compound, space group, functional, remark, formation enthalpy [eV atom⁻¹], experiment
MgS, P6_3mc, LDA, -, -1.52, "MgS (rock-salt, Fm-3m): formation enthalpy = -351 kJ/mol (298 K)"
Sc2GeHfO7, Cm, MS2, doubtful: it includes the strain energy of another functional's geometry, -3.02, -
ordered W0.5Mo0.5O3, C2/m, RPBE, doubtful: it includes the strain energy of another functional's geometry, -1.84, -
CuZnS2, C2/m, PBEsol, -, -0.32, -